DFT results

Crystal, Symmetry, Functional, Remark, Bulk modulus [GPa]
B5N3As2, No. 44, DFT-PBEsol, -, 217
full-Heusler Ba2AuSb, -, DFT-PBEsol, -, 37
HfNi3, Pm-3m, optB88-vdW, -, 183
LuHOSe, No. 11, MACE-MPA-0 (machine-learned potential), -, 59
Zr3Ti6CN2, No. 12, PET-MAD-S 1.6 (machine-learned potential), -, 131
Pd2Zn3, No. 166, DFT-PBEsol, -, 145
LuOs2Al2B, No. 123, DFT (r2SCAN), -, 175
Hf2ZnN, No. 166, hybrid DFT (HSE06), -, 148
NaAgN2O6, No. 148, MACE-MPA-0 (machine-learned potential), -, 27
Sr6Te4SSe, C2/m, DFT-PBEsol, -, 39
Mo2CuRh, No. 25, PET-OMat-S (machine-learned potential), -, 222
NaYSeTe, No. 160, DFT-PBEsol, -, 37
HfGeS, No. 129, DFT-PBEsol, -, 139
In2SiGeS6, No. 8, rVV10, -, 34
W3Ir, Pm-3n, PET-OMAD-S (machine-learned potential), -, 319
Rb2LiAlF6, No. 164, PET-MAD-S 1.6 (machine-learned potential), -, 31
BaSrIrGa, No. 160, DFT-PBEsol, -, 24
CaPd2Sn, No. 166, PET-MAD-S 1.6 (machine-learned potential), -, 58
Mn2GeSe4, Cmmm, DFT-PBEsol, not the ground state, 54
Hf2IrCo3, No. 166, PET-OMat-S (machine-learned potential), -, 188
CaCu2GaGe, No. 107, DFT-PBEsol, -, 84
TaAlIr3, Cmcm, DFT-PBEsol, -, 281
TiMoSb, No. 107, MACE-MPA-0 (machine-learned potential), -, 147
La4Rh4PbSi3, No. 107, DFT-PBEsol, -, 71
ordered Ge0.375Si0.625C, No. 156, PET-MAD-S 1.6 (machine-learned potential), -, 199
ordered In0.75Ga0.25Sb, No. 160, PET-OMat-S (machine-learned potential), -, 38
tribarium tungstate, No. 12, PET-OMat-S (machine-learned potential), -, 90
Ir2Cu3Al3, No. 189, SevenNet-l3i5 (machine-learned potential), -, 128
La2PdCu, Fm-3m, BEEF-vdW, -, 59
ZrTi2O, No. 74, DFT-PBEsol, "doubtful: the cells may differ in a second way, such as a distortion that only some of them made, so their differences needn't come from the stated change", 158
YCuP, No. 187, HISS, -, 116
PtNi3O6, No. 146, DFT-PBEsol, -, 224